We ran HSE03 on Na₂O₆IBr (P2₁, monoclinic) (remark: doubtful: it includes the strain energy of another functional's geometry) and found that its mixing energy relative to NaO₃Br and NaO₃I in the P213 structure is 4.495 meV atom⁻¹.